According to r2SCAN-D4//ωB97X-D3(BJ), the gas-phase dissociation InMe2 → InMe + CH3 (remark: not checked against measurements) has a ΔE_diss(0 K) of 1.07 eV.

According to PBE0-D3(BJ)//ωB97X-D3(BJ), F atom loss from gaseous XeF3 to form XeF2 (remark: not checked against measurements) has a ΔE_diss(0 K) of 0.29 eV.

According to PBE0-D3(BJ)//ωB97X-D3(BJ), the gas-phase dissociation Hf(OMe)4 → Hf(OMe)3 + OCH3 (remark: not checked against measurements) has a ΔE_diss(0 K) of 4.87 eV.

At the r2SCAN-D4//ωB97X-D3(BJ) level, the gas-phase dissociation HNEtMe → C2H5 + NHMe (parent molecule: ethylmethylamine) (remark: not checked against measurements) shows a ΔE_diss(0 K) of 3.05 eV.